DFT results

[r2SCAN+rVV10] CoPt3 (I4/mmm), (100) surface, 5.7 Å film: electron work function = 5.33 eV